When the reaction [C2H5O]* + Ru(EtCp)2 → EtCp* + [C2H5O]Ru(EtCp) (Ru(EtCp)2 = bis(ethylcyclopentadienyl)ruthenium) at a full inhibitor layer of ethanol (bound by EtOH → C2H5O* + ½ H2; 4.7 per nm²), less one molecule per cell, on clean Cu(111) surface (1.48 nm² surface unit cell) is calculated with rev-vdW-DF2//r2SCAN+rVV10 (remark: not checked against measurements; a lower path may exist; an inhibitor lifts off the surface, over an unknown barrier; from a constrained structure, not a true saddle), the transition-state energy (relative to the separated reactants) is 2.02 eV and the activation barrier (from the adsorbed state) is 2.66 eV.
We ran transition-state theory on PBE0-D3(BJ) on the gas-phase reaction Ru(EtCp)2 + H2O → Ru(EtCp)(OH) + EtCpH (remark: not checked against measurements; the saddle lies below the separated products; the barrier from the reactants' complex may be much higher) and found that its log10 of the rate per molecule in s⁻¹ under 100 Pa of the co-reactant (200 °C) is -19.6, its log10 of the rate per molecule in s⁻¹ under 100 Pa of the co-reactant (300 °C) is -15.1 and its log10 of the rate per molecule in s⁻¹ under 100 Pa of the co-reactant (400 °C) is -12.5.
We ran r2SCAN on PBEsol geometries on amorphous Cu20Si80 (melt-quenched) (remark: not fully relaxed; a learned potential made the glass) and found that its rough share of the projected density of states at the Fermi level (on Cu) is 39 % and its rough share of the projected density of states at the Fermi level (on Si) is 61 %.
We ran RPBE on rescaled r2SCAN geometries on a suspended (0001)-oriented film, 0.48 nm in thickness, of MoP (P-6m2, #187) (3 atomic layers, symmetric P termination) (remark: not checked against measurements) and found that its excess energy over the bulk crystal (0 K, surplus atoms referred to black P) is 0.549 eV/atom and its excess energy per nominal surface area (0 K, surplus atoms referred to black P) is 1.44 J/m².
We ran r2SCAN+rVV10 on the band of the bend of OH bonded to Hf and Si (one mode per cell) at the reacting site before the step O-H* + O-HfCl3* → (O)2HfCl2* + HCl (earlier: HfCl4 binds at O-H and loses Cl as HCl) on amorphous SiO2 with 4.1 OH/nm² (1.5 nm² supercell) (remark: such values missed their lab check in r2SCAN+rVV10; one small patch, and a learned potential made the glass) and found that its harmonic wavenumber is 1212 cm-1 and its harmonic wavenumber with D in place of H is 930 cm-1.
When the reaction Rh(cod)Cp(g) + 69/2 H2O2(g) → Rh(s) + 13 CO2(g) + 43 H2O(g) (cod: 1,5-cyclooctadiene) is calculated with RPBE//rev-vdW-DF2 (remark: this method missed its lab check, putting depositions too far uphill), the electronic reaction energy is -110.06 eV, the reaction free energy with each gas at 1 bar (200 °C) is -124.22 eV, the reaction free energy with each gas at 1 bar (300 °C) is -127.02 eV and the reaction free energy with each gas at 1 bar (400 °C) is -129.75 eV.
When the oxygen–nitrogen complex (O_i–N_Si) in Si-I (charge 0, C1 symmetry, local vibrational mode: the 2nd highest of 4) is calculated with r2SCAN, the isotope shift of the harmonic wavenumber (¹⁵N in place of ¹⁴N at the defect's N) is -19.4 cm-1.
When an In atom (bonded to 6 O; 3.29 Å from the defect) at interstitial H (charge -1; as a hydroxyl; nearest metals In at 2.6 Å, In at 2.7 Å, In at 3.0 Å, In at 3.2 Å and In at 3.2 Å) in In2O3 in the amorphous phase is calculated with HSE06 on r2SCAN geometries (remark: such values missed their lab check, which had only other elements; a learned potential made the glass; it may ionize in a larger cell; metals trap two of the electrons, and in HSE06 such forms are almost never as stable as charge +1; includes a lasting rearrangement of the glass), the quadrupole coupling C_Q of ¹¹⁵In is 276 MHz.